First-principles data

Q: What does SevenNet-l3i5 (machine-learned potential) give for neutral Se on the Ni site in Ni3RhSe8 (space group P-3m1, no. 164) (36-atom host supercell, chemical potentials taken from the elemental phases) (remark: doubtful: it includes the strain energy of another functional's geometry)?
A: The E_form is 1.41 eV.

Q: What does HSE06 give for a neutral vacant Cu site in CuIrRhSi (space group F-43m, no. 216) (32-atom host supercell, chemical potentials taken from the elemental phases) (remark: doubtful: it includes the strain energy of another functional's geometry)?
A: The E_form is 0.22 eV.

Task: estimate the PBEsol result for a neutral vacant Ca site in As2BaCa2O8 (space group R-3, no. 148) (26-atom host supercell, chemical potentials taken from the elemental phases).
Answer: E_form 10.23 eV

Q: What does PBEsol give for a neutral vacant Ru site (14-fold site) in Ru3Ta4W (space group I4/mmm, no. 139) (32-atom host supercell, chemical potentials taken from the elemental phases)?
A: The E_form is 1.99 eV.

Q: What does HSE06 give for a neutral vacant Ge site in natisite-type GeNa2O5Ti (36-atom host supercell, chemical potentials taken from the elemental phases)?
A: The E_form is 12.56 eV.

Q: What does rVV10 give for a neutral vacant S site (site 1 of 4) in S8Sn2TaZr (space group P2/m, no. 10) (24-atom host supercell, chemical potentials taken from the elemental phases)?
A: The E_form is 1.48 eV.

Q: What does HSE06 give for a neutral vacant Ca site in Ca2Cu2Mg (space group P-3m1, no. 164) (30-atom host supercell, chemical potentials taken from the elemental phases) (remark: doubtful: it includes the strain energy of another functional's geometry)?
A: The E_form is 1.60 eV.

Task: estimate the HSE06 result for a neutral vacant Y site in CuRh3Y2 (space group R-3m, no. 166) (24-atom host supercell, chemical potentials taken from the elemental phases) (remark: doubtful: it includes the strain energy of another functional's geometry).
Answer: E_form 1.90 eV

Q: What does MACE-MPA-0 (machine-learned potential) give for a neutral Se self-interstitial in MoS7SeW3 (space group Pm, no. 6) (24-atom host supercell, chemical potentials taken from the elemental phases) (remark: doubtful: it includes the strain energy of another functional's geometry)?
A: The E_form is 2.56 eV.

Q: What does GAM give for the neutral Xe interstitial in As2BiLa6P3 (space group C2/m, no. 12) (36-atom host supercell, chemical potentials taken from the elemental phases) (remark: doubtful: it includes the strain energy of another functional's geometry)?
A: The E_form is 5.29 eV.

Q: What does rVV10 give for a neutral vacant Sc site in Al3MoSc4 (space group I4/mmm, no. 139) (32-atom host supercell, chemical potentials taken from the elemental phases) (remark: doubtful: it includes the strain energy of another functional's geometry)?
A: The E_form is 2.79 eV.

Q: What does HSE06 give for the neutral H interstitial in B4CoFe4Ni3 (space group Amm2, no. 38) (36-atom host supercell, chemical potentials taken from the elemental phases) (remark: doubtful: it includes the strain energy of another functional's geometry)?
A: The E_form is 0.53 eV.

Q: What does PET-MAD-S 1.6 (machine-learned potential) give for a neutral Pd vacancy in Zr4PdAu (space group P4/mmm) (24-atom cell, from the pure elements)?
A: The E_form is 2.28 eV.

Q: What does HSE06 give for a neutral Ta vacancy (site 1 of 2) in Ta3NbW4 (space group Pmmm) (32-atom cell, from the pure elements) (remark: doubtful: it includes the strain energy of another functional's geometry)?
A: The E_form is 5.51 eV.

Task: estimate the r2SCAN result for a neutral vacant Se site in a sheet of BiBrSe (36-atom host supercell, chemical potentials taken from the elemental phases).
Answer: E_form 2.14 eV

Q: What does BLYP give for the neutral H interstitial in Ag2Br6GeSn (space group R3, no. 146) (40-atom host supercell, chemical potentials taken from the elemental phases)?
A: The E_form is 1.34 eV.

Q: What does PBEsol give for a neutral Sr self-interstitial in Ga2NiPtSr (space group P4/nmm, no. 129) (30-atom host supercell, chemical potentials taken from the elemental phases)?
A: The E_form is 3.11 eV.

Task: estimate the MACE-MPA-0 (machine-learned potential) result for the neutral H interstitial in Mo2Te8VW (space group P-6m2, no. 187) (36-atom host supercell, chemical potentials taken from the elemental phases) (remark: doubtful: it includes the strain energy of another functional's geometry).
Answer: E_form -0.08 eV

Q: What does r2SCAN+rVV10 give for a neutral vacant Ga site (site 1 of 2) in Al4Ga2InP7 (space group Imm2, no. 44) (28-atom host supercell, chemical potentials taken from the elemental phases)?
A: The E_form is 3.65 eV.

Task: estimate the PET-OMat-S (machine-learned potential) result for a neutral vacant Al site (next to 8 Al and 4 Ta) in Al5CuTa2 (space group P4/mmm, no. 123) (32-atom host supercell, chemical potentials taken from the elemental phases).
Answer: E_form 2.69 eV

Task: estimate the PET-OMAD-S (machine-learned potential) result for a neutral Ta self-interstitial in K3O9PbTa2 (space group P-3m1, no. 164) (30-atom host supercell, chemical potentials taken from the elemental phases).
Answer: E_form -5.13 eV

Task: estimate the HSE06 result for a neutral vacant Al site (site 4 of 4) in AlN2Sc (space group Pm, no. 6) (32-atom host supercell, chemical potentials taken from the elemental phases) (remark: doubtful: it includes the strain energy of another functional's geometry).
Answer: E_form 8.88 eV

Q: What does LDA give for a neutral vacant Ir site in AlFeIrNb (space group F-43m, no. 216) (32-atom host supercell, chemical potentials taken from the elemental phases)?
A: The E_form is 1.38 eV.

Q: What does BEEF-vdW give for a neutral vacant Ba site (4-fold site) in AgBa2 (space group P31m, no. 157) (in the barium-rich limit, using a cell of 27 atoms) (remark: doubtful: it includes the strain energy of another functional's geometry)?
A: The E_form is 0.26 eV.

Q: What does LDA give for a neutral vacant Ga site in CaGa2Rh3 (space group P6/mmm, no. 191) (36-atom host supercell, chemical potentials taken from the elemental phases) (remark: doubtful: it includes the strain energy of another functional's geometry)?
A: The E_form is 3.53 eV.

Q: What does PBEsol give for a neutral vacant Pt site in Fr2H4Pt (space group I4/mmm, no. 139) (28-atom host supercell, chemical potentials taken from the elemental phases)?
A: The E_form is 4.40 eV.

Q: What does HSE06 give for a neutral P self-interstitial in As3In6PSb2 (space group P-4m2, no. 115) (24-atom host supercell, chemical potentials taken from the elemental phases) (remark: doubtful: it includes the strain energy of another functional's geometry)?
A: The E_form is 2.36 eV.

Task: estimate the PBEsol result for a neutral vacant In site (site 6 of 7) in As3In7NP3 (space group Imm2, no. 44) (28-atom host supercell, chemical potentials taken from the elemental phases).
Answer: E_form 4.06 eV

Q: What does r2SCAN+SOC give for a neutral vacant Ti site (3-fold site) in N2OSnTi4 (space group P-6m2, no. 187) (32-atom host supercell, chemical potentials taken from the elemental phases) (remark: doubtful: it includes the strain energy of another functional's geometry)?
A: The E_form is 1.87 eV.

Task: estimate the PBEsol result for a neutral O vacancy (2-fold site) in Hg2ZnO3 (space group Cmc21) (36-atom cell, from the pure elements).
Answer: E_form 1.66 eV

Q: What does optB88-vdW give for a neutral vacant Ga site in Ga4MgV2 (space group I4/mmm, no. 139) (28-atom host supercell, chemical potentials taken from the elemental phases) (remark: doubtful: it includes the strain energy of another functional's geometry)?
A: The E_form is 0.93 eV.

Q: What does HSE06 give for a neutral vacant H site in CoH6KRb2 (space group Fm-3m, no. 225) (40-atom host supercell, chemical potentials taken from the elemental phases) (remark: doubtful: it includes the strain energy of another functional's geometry)?
A: The E_form is 0.90 eV.